At the HSE06 level, intermetallic AlLa2Y (P4mm, tetragonal) shows a calculated bandgap of 0.0 eV.
According to PET-OMAD-S (machine-learned potential), intermetallic Hf2V3Pt (R-3m, rhombohedral) (uniaxial strain ε = -1.5% along [0001]) has a volume of 16 Å3/atom.
At the r2SCAN level, Cu2MgSbS4 (I-42m, tetragonal) shows a volume of 21 Å3/atom.
At the LAK level, ordered Ga0.5Al0.5Sb (R3m, rhombohedral) shows a volume of 31 Å3/atom.